Simulation summary

1. a-InGaZnO$_4$ (cooling rate 270 K/ps), O atom (neighbours Zn at 1.88 Å (which has 4 O), Zn at 1.96 Å (4 O), Zn at 2.00 Å (3 O), Zn at 2.02 Å (4 O); 3.57 Å from the defect) at an O vacancy holding one H (charge -1; as H on metal; the missing O was bonded to 1 In, 1 Ga and 2 Zn; nearest metals Zn at 1.7 Å, Zn at 1.8 Å, Ga at 1.8 Å, In at 2.6 Å and Zn at 3.3 Å): DFT-r2SCAN (remark: such values missed their lab check; a learned potential made the glass; it may ionize in a larger cell; metals trap two of the electrons, and in HSE06 such forms are almost never as stable as charge +1) nuclear quadrupole coupling constant C_Q of ¹⁷O 3.58 MHz, asymmetry η$_Q$ of the quadrupole coupling tensor 0.50